First-principles data

* Ta14WZr in Cmmm, No. 65: r2SCAN unscreened Drude plasma energy 6.59 eV, minimum unscreened ħω_p over polarizations 5.83 eV, lowest-energy plasmon 21.58 eV, −ε1/ε2 at 633 nm 0.59, αs (opaque sample) 32 %, luminous transmittance T_lum for a 10 nm thin film 43 %
* Au9Sn2Sr3 in Immm, No. 71: r2SCAN average Bader volume per Sr atom 18.5 Å^3, average Bader volume per Au atom 24.8 Å^3, average Bader volume per Sn atom 21.9 Å^3
* As2CCa2Ru2 in C2/m, No. 12: r2SCAN shortest Ru–C bond length 1.85 Å, shortest Ru–As bond length 2.44 Å, shortest Ca–C bond length 2.69 Å
* CuGaHf in P-6m2, No. 187: r2SCAN real dielectric function ε1(633 nm) -1.6, dielectric loss factor ε″ at 633 nm wavelength 19
* Pd3Sc4 in R-3m, No. 166: r2SCAN position of the reflectivity dip 460 nm, reflectance R(λ_dip) 25 %
* Ge3La6S2Se in C2/m, No. 12: r2SCAN+rVV10 (remark: metallic, and in good metals electrons carry most of the heat) ratio of bulk modulus to shear modulus 1.77, longitudinal sound velocity 4.46 km/s, transverse wave speed cT 2.53 km/s, Debye-averaged speed of sound 2.81 km/s, ΘD 274 K, minimum lattice thermal conductivity κ_min 0.56 W/(m K)
* CaMgAmNbO6 in Pc: r2SCAN number of electrons in occupied 2p states per O atom 5.0, centroid of the occupied O 2p PDOS (E_VBM = 0) -3.79 eV
* Co2Ir2TaZn2Zr in P-4m2, No. 115: r2SCAN DOS at EF 0.28 per eV per atom